We ran r²SCAN on rhombohedral Sc6PuO12 (scandium plutonium oxide) in R-3, rhombohedral and found that its electron mass (in the ab plane) is 42 m_e and its electron mass (along c) is 29 m_e. When tetragonal NpMo2O6 (neptunium molybdenum oxide) in P42/mnm, tetragonal is calculated with r2SCAN+U, the electron mass (in the ab plane) is 10 m_e and the electron mass (along c) is 11 m_e. We ran r²SCAN on KSb(SO4)2 in P21/c and found that its electron mass (along c) is 2.7 m_e and its electron mass (along b) is 3.2 m_e. When LiLa4NiO8 in Cmmm is calculated with r2SCAN+U, the electron mass (along a) is 36 m_e. When Ra2PBr in R-3m is calculated with r2SCAN+rVV10, the electron mass (in the ab plane) is 0.49 m_e and the electron mass (along c) is 0.48 m_e. We ran r2SCAN+U on monoclinic MnVO4 (manganese vanadium oxide) in C2/m, monoclinic and found that its electron mass (along b) is 0.44 m_e and its electron mass (along a) is 2.8 m_e. We ran r2SCAN+rVV10 on triclinic C8H18I4Si2 in P-1, triclinic and found that its electron mass (at 2° from [101]) is 0.28 m_e, its electron mass (at 12° from [10−1]) is 1.8 m_e and its electron mass (at 7° from the normal to the ac plane) is 15 m_e. When monoclinic Rb4AuHCl2 in P2/m, monoclinic is calculated with r2SCAN+rVV10, the electron mass (along b) is 0.44 m_e, the electron mass (at 13° from the normal to the bc plane) is 0.57 m_e and the electron mass (at 13° from c) is 0.76 m_e. When Sr2CoTeO6 in P21/c is calculated with r2SCAN+U, the electron mass (along b) is 0.40 m_e, the electron mass (at 27° from the normal to the bc plane) is 0.45 m_e and the electron mass (at 27° from c) is 0.46 m_e. We ran r2SCAN+rVV10 on C16H12N2S2 in P21/m and found that its electron mass (at 6° from [10−1]) is 1.4 m_e and its electron mass (at 12° from [101]) is 6.0 m_e. We ran r²SCAN on CaEu2V2O8 in R-3m and found that its electron mass (in the ab plane) is 2.5 m_e and its electron mass (along c) is 2.0 m_e. When tetragonal SrAl4Sb2O12 in I4/m, tetragonal is calculated with r²SCAN, the electron mass (in the ab plane) is 0.47 m_e and the electron mass (along c) is 0.42 m_e. When triclinic ScSeS in P-1, triclinic is calculated with r²SCAN, the electron mass (at 2° from b) is 0.19 m_e, the electron mass (at 27° from c) is 4.8 m_e and the electron mass (at 20° from the normal to the bc plane) is 7.6 m_e. When monoclinic Cs2CaThS4 (cesium calcium thorium sulfide) in P2/m, monoclinic is calculated with r2SCAN+rVV10, the electron mass (along b) is 0.43 m_e, the electron mass (at 2° from [101]) is 0.52 m_e and the electron mass (at 7° from [10−1]) is 1.9 m_e. We ran r2SCAN+rVV10 on tetragonal BiOI in P4/nmm and found that its electron mass (in the ab plane) is 0.21 m_e and its electron mass (along c) is 15 m_e. We ran r²SCAN on monoclinic CuAsO4 in C2/c, monoclinic and found that its electron mass (at 4° from [10−1]) is 3.7 m_e, its electron mass (along b) is 4.2 m_e and its electron mass (at 8° from [101]) is 6.8 m_e.